DFT results

Sc3Au2Sn3 (P-62m)
functional: PET-OMat-S (machine-learned potential)
elastic modulus C44: 47.19 GPa
Poisson's ratio (Hill): 0.297
polycrystalline longitudinal elastic wave velocity v_l: 3.969 km s⁻¹
S-wave velocity of the polycrystalline material: 2.132 km s⁻¹
elastic-constant Debye temperature T_D: 254.0 K

CaSr2S3 (P-3m1)
functional: HLE17
calculated E_g^dir: 3.887 eV